Calculated properties

PBEsol gives In4B4As3Bi5 (Pmm2) a density of 7.351 g/cm³, a mean distance to the nearest neighbour of 2.394 Å, a lattice constant a of 3.569 Å, a lattice constant b of 3.883 Å, a lattice constant c of 28.89 Å and a mean distance from the Bi site to its 2 nearest neighbours of 2.356 Å.
PBEsol gives O6PbSr2Zr (P4/mmm) a density of 6.516 g/cm³, a mean distance to the nearest neighbour of 2.243 Å, a lattice constant a of 4.180 Å, a lattice constant c of 8.310 Å and a mean distance from the Pb site to its 6 nearest neighbours of 2.099 Å.
PBE predicts that MnNbBi2 (P-3m1) has a density of 9.890 g/cm³, a mean distance to the nearest neighbour of 2.853 Å, a lattice constant a of 4.151 Å, a lattice constant c of 6.365 Å and a mean distance from the Bi site to its 6 nearest neighbours of 2.878 Å.
PBE predicts that O6RbTe2 (Fd-3m) has a density of 4.968 g/cm³, a mean distance to the nearest neighbour of 2.136 Å, a lattice constant a of 10.53 Å and a mean distance from the Rb site to its 6 nearest neighbours of 3.213 Å.
PBEsol gives ZrSi3CGe3 (Pmm2) a density of 4.348 g/cm³, a mean distance to the nearest neighbour of 2.177 Å, a lattice constant a of 3.864 Å, a lattice constant b of 7.043 Å, a lattice constant c of 5.690 Å and a mean distance from the Zr site to its 2 nearest neighbours of 2.196 Å.
r2SCAN gives Ag3In3PbSb (Pm) a density of 8.422 g/cm³, a mean distance to the nearest neighbour of 2.831 Å, a lattice constant a of 5.593 Å, a lattice constant b of 4.568 Å, a lattice constant c of 7.694 Å and a β of the conventional cell of 90.13 °.
PBE predicts that GaSb (biaxially strained by +0.75% in the (110) plane) has a density of 5.243 g/cm³, a mean distance to the nearest neighbour of 2.696 Å, a shortest distance from Ga to its first shell of neighbours of 2.696 Å, a longest distance from Ga to its first shell of neighbours of 2.705 Å and a strain normal to the (110) plane of -0.419 %. In experiments on unstrained GaSb (F-43m), the density is 5.619 g/cm³ (single crystal, 293 K).
PBE predicts that Cu5MgO6 (P3m1) has a density of 5.163 g/cm³, a mean distance to the nearest neighbour of 1.952 Å, a lattice constant a of 3.200 Å, a lattice constant c of 15.88 Å and a mean distance from the Cu site to its 4 nearest neighbours of 1.970 Å.
PBEsol gives As3In6NP2 (P3m1) a density of 5.477 g/cm³, a mean distance to the nearest neighbour of 2.482 Å, a lattice constant a of 4.127 Å, a lattice constant c of 20.34 Å and a mean distance from the In site to its first shell of neighbours of 2.529 Å.
PBE gives GeNbO4 (Cmmm) a density of 5.836 g/cm³, a mean distance to the nearest neighbour of 1.944 Å, a lattice constant a of 6.611 Å, a lattice constant b of 6.725 Å, a lattice constant c of 2.938 Å and a mean distance from the Ge site to its 6 nearest neighbours of 1.934 Å.
PBE predicts that Co7Ge6Hf4 (Im-3m) (biaxially strained by -1.5% in the (001) plane) has a density of 10.97 g/cm³, a mean distance to the nearest neighbour of 2.483 Å, a shortest distance from Ge to its first shell of neighbours of 2.394 Å, a longest distance from Ge to its first shell of neighbours of 2.525 Å and a strain normal to the (001) plane of 1.209 %.
PBEsol gives AgS3V (R3c) a density of 4.747 g/cm³, a mean distance to the nearest neighbour of 2.250 Å, a lattice constant a of 6.177 Å, a lattice constant c of 16.20 Å and a mean distance from the V site to its 6 nearest neighbours of 2.379 Å.
r2SCAN predicts that Au2In (I4/mmm) (remark: doubtful) has a density of 14.51 g/cm³.
PBE+D3(BJ) gives AlAs2B (P-3m1) a density of 4.465 g/cm³, a mean distance to the nearest neighbour of 2.173 Å, a lattice constant a of 3.408 Å and a mean distance from the As site to its 3 nearest neighbours of 2.261 Å.
PBEsol gives Au3INRb (P3m1) a density of 7.984 g/cm³, a mean distance to the nearest neighbour of 2.398 Å, a lattice constant a of 5.684 Å, a lattice constant c of 6.076 Å and a mean distance from the Rb site to its 12 nearest neighbours of 3.581 Å.
PBEsol gives O5SbTa (P2/m) a density of 6.653 g/cm³, a mean distance to the nearest neighbour of 1.929 Å, a lattice constant a of 3.851 Å, a lattice constant b of 3.813 Å, a lattice constant c of 13.03 Å and a β of the conventional cell of 93.16 °.